hcp copper, neutral interstitial hydrogen atom (H_i), 36-atom cell, μ_i = μ_i(pure element); DFT-PBEsol (remark: doubtful); formation energy: 0.27 eV
LaYNb2O8 in C2, neutral Nb interstitial, 24-atom cell, from the pure elements; DFT-PBEsol (remark: doubtful: it includes the strain energy of another functional's geometry); formation energy: 2.08 eV
Ta4CN in P-3m1, neutral carbon vacancy defect (VC), 24-atom cell, μ_i = μ_i(pure element); PET-OMat-S (machine-learned potential); formation energy: 2.70 eV
NiSi3P4 in Fmm2, neutral silicon-on-nickel antisite defect (SiNi), in-plane strain: +0.75% biaxial, plane: (110), cell size: 32 atoms, μ_i = μ_i(pure element); DFT-PBE (remark: doubtful: it includes the strain energy of another functional's geometry); formation energy: 3.98 eV